C11H16N2O4S in P2_1 | r²SCAN+rVV10 shifted to the HSE06 gap | refractive index at 589 nm (at 13° from a) 1.72 | refractive index at 589 nm (along b) 1.73 | refractive index at 589 nm (at 27° from c) 1.82
C12H12Na2O14Rb2 in P-1 | r²SCAN+rVV10 shifted to the HSE06 gap | refractive index at 589 nm (at 22° from a) 1.53 | refractive index at 589 nm (at 39° from b) 1.58 | refractive index at 589 nm (at 39° from c) 1.61
Sr6Mg7H26 in C2/m | r²SCAN shifted to the HSE06 gap | refractive index at 589 nm (at 64° from a) 1.99 | refractive index at 589 nm (at 26° from c) 2.00 | refractive index at 589 nm (along b) 2.01
FInS4Sb2 in C2/m | r²SCAN+rVV10 shifted to the HSE06 gap | refractive index at 589 nm (at 3° from c) 3.08 | refractive index at 589 nm (nearly perpendicular to the bc plane) 3.73 | refractive index at 589 nm (along b) 3.89
At2CsF in P4/mmm | r²SCAN+rVV10 shifted to the HSE06 gap | refractive index at 589 nm (across c) 1.83 | refractive index at 589 nm (along c) 2.90
Bi2LaRb3S6 in C2/m | r²SCAN shifted to the HSE06 gap + spin-orbit coupling | refractive index at 589 nm (perpendicular to the ab plane) 2.66 | refractive index at 589 nm (along b) 3.02 | refractive index at 589 nm (along a) 3.02
CuNaPS4 in I4/mcm | r²SCAN shifted to the HSE06 gap | refractive index at 589 nm (across c) 0.97 | refractive index at 589 nm (along c) 1.13
PbBPO5 in P3121 | r²SCAN shifted to the HSE06 gap | refractive index at 589 nm (across c) 1.85 | refractive index at 589 nm (along c) 1.88